DFT results

PBEsol run on a single Cr adatom at an A step (with a square microfacet) of Au(111) finished: energy at the step's foot relative to the terrace = -0.861 eV
PBEsol run on single Sn adatom at an A step (with a square microfacet) of Rh(111) finished: energy at the step's foot relative to the terrace = -1.070 eV
r2SCAN+rVV10 run on single Sb adatom at an A step (with a square microfacet) of Hf(0001) (remark: the slab's magnetism may be an artefact) finished: energy at the step's foot relative to the terrace = -0.706 eV
PBEsol run on single hafnium adatom at the B-type step edge, with its triangular microfacet, on platinum (111) (remark: the adatom is metastable, as it's lower once it enters or rearranges the surface) finished: energy at the step's foot relative to the terrace = -1.233 eV